Rh9WTi2 [R3m]; r2SCAN; interband contribution to ε_2 at 0.5 eV: 83; interband contribution to ε_2 at 0.75 eV: 56; interband contribution to ε_2 at 1 eV: 49; interband contribution to ε_2 at 1.25 eV: 38; interband contribution to ε_2 at 1.5 eV: 36; interband contribution to ε_2 at 2 eV: 40
Zr4GaS8 [R-3m]; r2SCAN+rVV10; interband contribution to ε_2 at 3 eV: 9.0; interband contribution to ε_2 at 5 eV: 5.6